We ran PET-OMat-S (machine-learned potential) on Hg4Mg2TeSe5 [Cm, no. 8] and found that its transverse speed of sound in a polycrystal is 1.506 km/s and its elastic Debye temperature is 161.1 K.
When CuInAu2Sn2 [R3m] is calculated with HSE06 hybrid DFT, the formation energy is -0.11 eV per atom.
When BiKCsF6 [P3m1, no. 156] is calculated with SevenNet-0 (machine-learned potential), the lowest optical phonon at the zone centre (negative if imaginary) is -42.49 cm⁻¹.
When MoLuO4I [C2/m, no. 12] is calculated with BEEF-vdW, the volume is 19.7 Å³ per atom.
When BiSbTe5 [Cm] is calculated with r2SCAN+D3(BJ) (remark: doubtful), the mean electronic relative permittivity is 17.83 and the long-wavelength refractive index (mean over directions) is 4.222.
We ran DFT (PBEsol) on LaHfIr2 [P4/mmm] and found that its resistivity times mean free path, ρλ (mean over directions) is 9.757 10⁻¹⁶ Ω m², its resistivity times mean free path, ρλ (in the basal plane) is 10.17 10⁻¹⁶ Ω m², its resistivity times mean free path, ρλ (along c) is 9.023 10⁻¹⁶ Ω m², its Poisson's ratio (Hill average) is 0.369, its longitudinal speed of sound in a polycrystal is 3.754 km/s and its transverse speed of sound in a polycrystal is 1.708 km/s.
When Au3PdTi2 [P4mm, no. 99] is calculated with MACE-MPA-0 (machine-learned potential), the shear modulus (Hill average) is 65.89 GPa, the Young's modulus (Hill average) is 174.9 GPa, the elastic constant C11 is 212.8 GPa, the elastic constant C12 is 161.1 GPa, the elastic constant C13 is 121.1 GPa and the elastic constant C33 is 287.9 GPa.
When Zr2TiGa [P4/mmm] is calculated with DFT (PBEsol), the elastic Debye temperature is 370.6 K.
We ran HSE06 hybrid DFT on ordered CuGaSe0.5Te1.5 [C2, no. 5] and found that its lattice constant a is 13.16 Å, its lattice constant b is 5.972 Å, its lattice constant c is 5.954 Å, its density is 5.768 g/cm³, its mean distance to the nearest neighbour is 2.508 Å and its β of the conventional cell is 116.3 °.
We ran DFT (PBEsol) on CuPt2Sc [I4/mmm, no. 139] (remark: without LO-TO splitting) and found that its highest zone-center phonon frequency is 250 cm⁻¹.
We ran DFT-LDA on Sr2AgAs [Fm-3m] (remark: doubtful: the gap is so narrow that the bands may be crossed or inverted) and found that its calculated band gap is 0.04 eV.
When Ge5Se6 [C2/m] is calculated with DFT (PBEsol), the density of states within about 0.4 eV of the Fermi level is 0.418 states/eV per atom, the shear modulus (Hill average) is 26.10 GPa, the Young's modulus (Hill average) is 67.11 GPa, the highest zone-centre vibration of the computed cell is 207.8 cm⁻¹, the Poisson's ratio (Hill average) is 0.286 and the longitudinal speed of sound in a polycrystal is 3.883 km/s.
When CuSrO2 [Cmcm, no. 63] is calculated with PBEsol+DMFT, the largest lasting moment of a d shell in the paramagnet is 0.794 μB and the largest instantaneous moment of a d shell is 0.922 μB.
We ran r2SCAN meta-GGA on AlCuMo2 [P4/mmm, no. 123] and found that its lowest optical phonon at the zone centre (negative if imaginary) is 141.8 cm⁻¹.
We ran PET-OMAD-S (machine-learned potential) on Ga2ZnCuBa2 [P-6m2, no. 187] and found that its formation energy is -0.25 eV per atom.
We ran DFT-LDA on ordered GaTe0.5S0.5 [P63mc, no. 186] (external pressure of 4 GPa) (remark: without LO-TO splitting) and found that its highest zone-center phonon frequency is 341 cm⁻¹.